ZrTiGe2Si2 in F222 / PET-OMat-S (machine-learned potential) / alloy formation enthalpy from the F222 parent compounds TiGeSi and ZrGeSi: 30.80 meV atom⁻¹
Zr3TiGe4Si4 in C222 / DFT (LDA) (remark: doubtful: it includes the strain energy of another functional's geometry) / alloy formation enthalpy from the F222 parent compounds TiGeSi and ZrGeSi: 15.30 meV atom⁻¹